Simulation summary

Calculations on a (110) slab of CsCl-type RuSi (Pm-3m) (4.1 Å slab) with GGA-PBEsol yield a density of states within about 0.2 eV of the Fermi level of 0.788 states/eV per atom.